Computed values

formula & space group & system & method & remark & result & experiment \\
\hline
hexagonal Sc3Ir2Ag3 & P-62m, No. 189 & - & PBEsol & without LO-TO splitting & highest Γ-point phonon frequency 276 1/cm & - \\
orthorhombic HfMnCoPt & Pmmm, No. 47 & (001) biaxial strain, ε = -0.5% & r2SCAN-L & - & net magnetization 1.0 Bohr magnetons per atom & - \\
tetragonal SiH8 & I-4m2, No. 119 & under 2 GPa pressure & evGW@r2SCAN & - & calculated band gap E_g 11.5 eV & - \\
trigonal Hf2Zr2S7Se & P3m1, No. 156 & - & HSE12 & - & calculated lowest direct bandgap 2.147 eV; m_h* (harmonic average over directions) 0.330 m₀ & - \\
tetragonal HgCu4S5 & I-4, No. 82 & - & revTPSS & - & electronic density of states near the Fermi level (within about 0.2 eV) 0.730 states/eV per atom & - \\
tetragonal SnHg3Se4 & I-42m, No. 121 & +2% axial strain in the [100] direction & MACE-MPA-0 (machine-learned potential) & - & strain energy 0.348 meV/atom; axial stress under uniaxial loading (tensile positive) 0.231 GPa & - \\
trigonal Al2B2N3As & P3m1, No. 156 & in the unit cell of Ga2B2N3As & r2SCAN+rVV10 & - & mean distance to the closest neighbouring atom 1.833 Å; average Al-site bond length (first coordination sphere) 2.435 Å & - \\
trigonal Pb3Nb2TiO9 & P-3m1, No. 164 & - & MACE-MPA-0 (machine-learned potential) & - & Voigt–Reuss–Hill shear modulus 54.24 GPa; Hill Young's modulus E_H 146.6 GPa; C11 236.4 GPa; C12 126.4 GPa; C13 132.1 GPa; C33 222.4 GPa & - \\
PbGeSi3 & Imm2 & - & PBEsol & - & volume per atom 24 A^3/atom & - \\
rhombohedral Ti3ZrS8 & R-3m, No. 166 & - & r2SCAN+D3(BJ) & - & volume per atom 21 A^3/atom & - \\
orthorhombic Ru5Al3 & Cmmm, No. 65 & - & PBEsol & not the ground state & volume per atom 13 A^3/atom & - \\
rhombohedral Ti3Si4C7 & R3m, No. 160 & - & r2SCAN & - & E_onset (α = 10 μm⁻¹) 1.531 eV; reflectance (589 nm) 33.76 %; 589 nm refractive index 3.594; k at 589 nm 0.774; 193 nm refractive index 2.539; k at 193 nm 1.554 & - \\
monoclinic Mo4CrW5Co2 & C2/m, No. 12 & - & r2SCAN & - & average nearest-neighbor distance at the 6-coordinate W site 2.516 Å & - \\
orthorhombic Co2Pt2NiAl5 & Amm2, No. 38 & -1.2% axial strain in the [010] direction & PBEsol & - & volume per atom 13 A^3/atom & - \\
orthorhombic Sr3SiO & Pnma, No. 62 & +6.75% [010]/[001] shear strain & PET-OMAD-S (machine-learned potential) & - & strain energy 12.34 meV/atom; τ 2.331 GPa & - \\
tetragonal Ti4RuFe3 & I4/mmm, No. 139 & (001) biaxial strain, ε = -1.5% & r2SCAN & - & out-of-plane strain normal to (001) 0.790 % & - \\
monoclinic Ta2CrTe6 & C2/m, No. 12 & - & PBEsol & - & net magnetization 0.3 Bohr magnetons per atom & - \\
Ag3NO4 & P-43m & - & MACE-MPA-0 (machine-learned potential) & - & B_0 67 GPa & - \\
tetragonal Rh4CuZnGa2 & P4/mmm, No. 123 & - & vdW-DF-cx & doubtful: it includes the strain energy of another functional's geometry & formation enthalpy -0.5 eV atom⁻¹ & - \\
tetragonal La2FeIr4Ga3 & P-4m2, No. 115 & - & mBEEF & not the ground state & net magnetization 0.3 Bohr magnetons per atom & - \\
tetragonal V7Ru & I4/mmm, No. 139 & -1.5% axial strain in the [001] direction & r2SCAN+rVV10 & - & volume per atom 13 A^3/atom & - \\
trigonal W2Mo2SeTe7 & P3m1, No. 156 & +1% axial strain in the [1-100] direction & rev-vdW-DF2 & - & m_h* (harmonic average over directions) 1.462 m₀; strain energy 0.929 meV/atom; axial stress under uniaxial loading (tensile positive) 1.241 GPa & - \\
tetragonal SnC9Si2 & P-4m2, No. 115 & +3.6% axial strain in the [110] direction & r2SCAN & - & volume per atom 9 A^3/atom & - \\
CdSiP2 & I-42d & +0.75% biaxial strain in the (001) plane & HSE06 & - & cell length a 5.736 Å; unit-cell edge length c 10.39 Å; density 3.933 g/cm³; mean distance to the closest neighbouring atom 2.338 Å; shortest Cd nearest-neighbour distance 2.578 Å; first-shell Cd bond distance (max.) 2.578 Å & unstrained CdSiP2 (chalcopyrite, I-42d): a = 5.678, c = 10.431 Å (298 K), density 3.97 g/cm³ (pycnometric) \\